A Be vacancy defect in Be2ZnS3 (space group Fdd2) (site 8a at 0 0 0.5) was studied in r²SCAN with HSE06 band edges (remark: further charges may be stable), where its emission width at 300 K (electron capture at charge -1) equals 0.41 eV.

Cl on S's site in YPS (space group Pnma) (site 4c at 0.49 0.25 0.69, in the growth that favours it most) was studied in r²SCAN with HSE06 band edges, where its formation energy with Fermi level at valence band top (charge +1) equals -0.57 eV and its formation energy with Fermi level at valence band top (charge 0) equals 0.32 eV.

Within r2SCAN, a random alloy of Zn0.375Cu0.625WO4 (space group P2/c) (remark: The cell didn't keep the structure that is given, since it was strained by 5%, so its values are those of a distorted form) is found to have a volume of 11.0 Å³/atom.

Within r2SCAN, a random alloy of GaAs0.964N0.036 (space group F-43m) is found to have a formation energy of -0.43 eV/atom.

Within r²SCAN with HSE06 band edges, Co substituting for Ge in Ca2Ge3O8 (space group C2/m) (site 2a at 0 0 0, in the growth that favours it most) is found to have a formation energy with Fermi level at valence band top (charge +1) of -0.30 eV, a formation energy with Fermi level at valence band top (charge 0) of 0.47 eV, a formation energy with Fermi level at valence band top (charge -1) of 3.04 eV and a formation energy with Fermi level at valence band top (charge -2) of 7.94 eV.

Within r²SCAN with HSE06 band edges, S on N's site in Mg4P6N12S (space group I-43m) (in the growth that favours it most) is found to have a formation energy with Fermi level at valence band top (charge +1) of -0.64 eV, a formation energy with Fermi level at valence band top (charge 0) of 4.24 eV and a formation energy with Fermi level at valence band top (charge -1) of 8.13 eV.

Within r2SCAN, the (001) facet of Al2CaSe2S2 (space group Cccm) (terminated by half a layer of Ca, with Se beneath, from the bulk band edges) is found to have an ionization potential of 5.00 eV.

Within HSE06, the (021) facet of copper(I) oxide (Cu2O) (space group Cmcm) (terminated by half a layer of Cu, with Cu and O beneath, from the bulk band edges) is found to have an electron affinity of 3.73 eV. In experiments on Cu2O (Pn-3m), the electron affinity is 3.1 eV (approximate value).

The (110) facet of Al2Ag2SeS3 (space group C2) (Se-terminated, with Al beneath, from the bulk band edges) was studied in r2SCAN, where its electron affinity equals 3.99 eV.

The (001) facet of CdSbS2Br (space group C2/m) (S-terminated, with Sb beneath, from the bulk band edges) was studied in HSE06, where its electron affinity equals 3.69 eV.

Within r2SCAN, a complex of C substituting for Al and Mg substituting for Al in sapphire (aluminum oxide) (remark: C_Al–Mg_Al(-4) has rearranged away from the named sites; the host may rearrange around C_Al–Mg_Al(-4); C_Al–Mg_Al(-4) may not be converged) is found to have a metastable transition level above valence band (-3/-4) of 5.60 eV.

Migration of the F(O)–Vac(O) pair in wurtzite zinc(II) oxide (+3 charge state) was studied in HSE06 (remark: The guest and the vacancy have formal charges of one sign, so they may repel, and be kept together only by the definition; The lowest form's or the saddle's largest moves, in the smaller cell and then in HSE06, add up to over 0.8 Å, so HSE06's value is less sure; this method missed its lab check), where its migration barrier (within the (0 0 1) plane) equals 1.39 eV.